First-principles data

r²SCAN gives LaIr3Al2 (space group P6/mmm) a formation energy per atom of -0.92 eV atom⁻¹.

r²SCAN+rVV10 predicts that the (201) surface plane of CsBO2 (caesium metaborate) (space group C2) has a γ_surf of 0.21 J/m2.

r²SCAN gives NiRhBi2 (space group P-3m1) a density ρ of 11.93 g/cm3, a decomposition energy ΔEd (compound minus competing phases) of 83 meV per atom, a cohesive energy Ec of 3.75 eV atom⁻¹ and a density of states at the Fermi level of 0.58 per eV per atom.

r²SCAN+rVV10 gives the (331) surface plane of AcH3 (actinium trihydride) (space group Fm-3m) (remark: perhaps lowered by a distortion) a γ_surf of 0.92 J/m2.

HSE06 predicts that KCa(N3)3 (space group R-3m) has a formation energy per atom of 0.00 eV atom⁻¹.

r²SCAN predicts that Er2Rh2ZnGa3 (space group Cm) has a volume per atom of 17.6 A^3/atom.

r²SCAN predicts that Tb2Rh3Si5 (space group C2/c) has a volume per atom of 16.3 A^3/atom.

r²SCAN gives CsNaPd4As4 (space group Amm2) a magnetic moment of 0.00 μ_B/atom.